Zn_Pt in WRhPtNi (I4̄m2) (substituted fraction x = 1/8) was studied in OFR2 (remark: doubtful: it includes the strain energy of another functional's geometry), where its ΔE_sub equals 0.88 eV.

Within BEEF-vdW, C_N (4-fold site) in beta-NaN₃ (substituted fraction x = 1/39) (remark: doubtful: it includes the strain energy of another functional's geometry) is found to have a ΔE_sub of 2.57 eV.

Within r2SCAN meta-GGA, Al_Hg (4-fold site) in Rb₅Hg₁₉ (I4/m) (substituted fraction x = 1/19) is found to have a ΔE_sub of 0.81 eV.

Within PET-OMat-S (machine-learned potential), Y_Mg in MgCdZnO₃ (C2/m) (substituted fraction x = 1/6) is found to have a ΔE_sub of -1.79 eV.

Within GGA-PBEsol, Mo_Ti in CsCl-type TiRu (substituted fraction x = 1/16) (remark: doubtful) is found to have a ΔE_sub of 2.00 eV.

Cu_Rh in NbRhCo₂ (P4/mmm) (substituted fraction x = 1/8) was studied in r2SCAN+rVV10, where its ΔE_sub equals 0.95 eV.

Within DFT-LDA, In_Ga (site 2 of 3) in Ga₆AlSb₇ (Imm2) (substituted fraction x = 1/12) (remark: doubtful: it includes the strain energy of another functional's geometry) is found to have a ΔE_sub of 0.16 eV.

Within SG4, Si_Al (site 2 of 4) in Mo₃Al₈ (C2/m) (substituted fraction x = 1/24) is found to have a ΔE_sub of 0.01 eV.

Within WC, Co_Li in LiMgH₃ (R3̄) (substituted fraction x = 1/8) (remark: doubtful: it includes the strain energy of another functional's geometry) is found to have a ΔE_sub of 1.59 eV.

Within GGA-PBEsol, Si_C in MgScZr₂C (P4/mmm) (substituted fraction x = 1/6) is found to have a ΔE_sub of 2.17 eV.

Within DFT-LDA, Al_Cd (next to 1 Se and 3 Te) in Cd₃ZnSeTe₃ (Pmm2) (substituted fraction x = 1/12) (remark: doubtful: it includes the strain energy of another functional's geometry) is found to have a ΔE_sub of 0.43 eV.

Within HSE06 hybrid DFT, S_C in Ta₂CN (P6̄m2) (substituted fraction x = 1/8) is found to have a ΔE_sub of -1.31 eV.